Formula; Space group; Case; Functional; ΔH_f [eV/atom]
MnN3Nb2; Pca21, orthorhombic; -; r²SCAN; -1.02
NiTi2Te5; C2/m; -; r2SCAN+rVV10; -0.61
MgNi5As4; I4/mmm; -; r2SCAN+rVV10; -0.18
Hf4VO8; Pmmn; -; r²SCAN; -3.35
Ba3CS; C2/m, monoclinic; -; r²SCAN; -1.00
CaAs; P-62m; -; r2SCAN+rVV10; -1.29
Ni7B; P63/mmc; -; r²SCAN; 0.01
LaMn2N3Ni; P212121, orthorhombic; -; r²SCAN; -0.76
AlSb3Zn3; P3, trigonal; -; r2SCAN+rVV10; -0.05
Nb2SiSn2Zr3; P63/mmc, hexagonal; -; r²SCAN; -0.60
ZrNbN3; R3c; -; r²SCAN; -1.37
ordered Sn0.25Ge0.25Si0.5; R32, rhombohedral; ISPIN = 1; r²SCAN; 0.06
In2Sn5V3; Amm2, orthorhombic; ISPIN = 1; r²SCAN; -0.01
Ba5C2F2; Cm, monoclinic; -; r²SCAN; -1.42
Co2MnP; Fm-3m, cubic; -; r²SCAN; -0.33
InCrBr7; P-1; -; r2SCAN+U+rVV10; -0.87